Simulation summary

NiAs-type CuSn (wavelength: 633, thickness: 10) was studied in r2SCAN+rVV10, from the optical spectrum, where its Drude plasma energy ħω_p equals 8.29 eV. trigonal PtAuAl3 (P3m1, no. 156) (wavelength: 633, thickness: 10) was studied in r2SCAN+rVV10, from the optical spectrum, where its Drude plasma energy ħω_p equals 5.14 eV. YNi2Ge2 (I4/mmm) (wavelength: 633, thickness: 10) was studied in r2SCAN, from the optical spectrum, where its Drude plasma energy ħω_p equals 4.97 eV.